Within DFT-r2SCAN, CaScPd2 in P4/mmm is found to have a heat of formation of -0.81 eV atom⁻¹. triclinic LiMn(CO3)2 in P-1 was studied in r²SCAN+U, where its heat of formation equals -1.82 eV atom⁻¹. Within r²SCAN+rVV10, Ag2Te in P-3m1 is found to have a heat of formation of -0.07 eV atom⁻¹. Measurements on Ag2Te (P21/c) find a formation enthalpy of -37.2 kJ/mol (298 K). trigonal SrGeIrO6 in P-31c was studied in DFT-r2SCAN, where its heat of formation equals -1.72 eV atom⁻¹. Within DFT-r2SCAN, orthorhombic Mg3NiRh2 in Cmmm is found to have a heat of formation of -0.37 eV atom⁻¹. Li2Mg3MnO6 in C2/m was studied in r²SCAN+U, where its heat of formation equals -2.58 eV atom⁻¹. tetragonal Fr3LuF6 in I4/m was studied in DFT-r2SCAN, where its heat of formation equals -3.49 eV atom⁻¹. Within DFT-r2SCAN, tetragonal NiIr2Pt in I-4m2 is found to have a heat of formation of 0.00 eV atom⁻¹. Within DFT-r2SCAN, orthorhombic Sc3SiC in Cmcm is found to have a heat of formation of -0.73 eV atom⁻¹. Within DFT-r2SCAN, tetragonal SrZn2AlSn in I4mm is found to have a heat of formation of -0.35 eV atom⁻¹. tetragonal BaCa2LaPd in P4/mmm was studied in DFT-r2SCAN, where its heat of formation equals -0.31 eV atom⁻¹. monoclinic Ti6VAl5 in P2/m was studied in DFT-r2SCAN, where its heat of formation equals -0.38 eV atom⁻¹. tetragonal Ag9Zn2Al in P4/mmm was studied in DFT-r2SCAN, where its heat of formation equals -0.01 eV atom⁻¹. monoclinic ordered VGa0.75Al0.25 in Pm was studied in DFT-r2SCAN, where its heat of formation equals -0.27 eV atom⁻¹. Within DFT-r2SCAN, orthorhombic Nb14PdPt in Cmmm is found to have a heat of formation of -0.14 eV atom⁻¹. Within DFT-r2SCAN, hexagonal Ta6NiGa2 in P-62m is found to have a heat of formation of -0.26 eV atom⁻¹. trigonal Ni2Al2Si in P-3m1 was studied in DFT-r2SCAN, where its heat of formation equals -0.59 eV atom⁻¹. Within r²SCAN+U, KCeMgBr6 in P-31c is found to have a heat of formation of -2.00 eV atom⁻¹. triclinic C6H7IN2S in P-1 was studied in r²SCAN+rVV10, where its heat of formation equals -0.08 eV atom⁻¹. Within r²SCAN+U, rhombohedral Cs2ZnV3F12 in R-3m is found to have a heat of formation of -3.11 eV atom⁻¹. hexagonal Dy3NiAlS7 in P6_3 was studied in DFT-r2SCAN, where its heat of formation equals -1.86 eV atom⁻¹. Within DFT-r2SCAN, monoclinic YMg3Ni2 in C2/m is found to have a heat of formation of -0.14 eV atom⁻¹. C8H8BrNO2 in P21 was studied in r²SCAN+rVV10, where its heat of formation equals -0.24 eV atom⁻¹. LiU2O6 in Pnn2 was studied in r²SCAN+U, where its heat of formation equals -3.12 eV atom⁻¹. Within DFT-r2SCAN, LaRh2SnP in P4/nmm is found to have a heat of formation of -1.03 eV atom⁻¹. Within DFT-r2SCAN, hexagonal YFe6Ge6 in P6/mmm is found to have a heat of formation of -0.21 eV atom⁻¹. tetragonal TaMo3 in P4/nmm was studied in DFT-r2SCAN, where its heat of formation equals -0.14 eV atom⁻¹. monoclinic Rb2CaNpTe4 in P2/m was studied in r²SCAN+rVV10, where its heat of formation equals -1.42 eV atom⁻¹. Within DFT-r2SCAN, monoclinic Ba3Ag4Al7 in C2/m is found to have a heat of formation of -0.21 eV atom⁻¹. monoclinic KCr5Te6Se2 in C2/m was studied in r²SCAN+rVV10, where its heat of formation equals -0.64 eV atom⁻¹. CeHPo in P-6m2 was studied in DFT-r2SCAN, where its heat of formation equals -1.19 eV atom⁻¹. cubic Cu6MnO8 in Fm-3m was studied in r²SCAN+U, where its heat of formation equals -0.96 eV atom⁻¹.